Calculated properties

formula & case & functional & remark & lower principal in-plane strain from the bulk's lattice (positive if tensile) [%] & higher principal in-plane strain from the bulk's lattice (positive if tensile) [%] & energy gained by relaxing the in-plane lattice [meV per cation] \\
\hline
substrate-free ZrO$_2$ film with a thickness of 3 cation layers, cut parallel to the (111) plane of the polar Pca21 crystal & polar c axis, in-plane lattice parameters relaxed, as-cut surface areas, clean surfaces, faces labeled by the as-cut polarization & r²SCAN+rVV10 & not checked against measurements; the film left that phase as it relaxed, and what it became depends on the search & -7.07 & -4.52 & 135.1 \\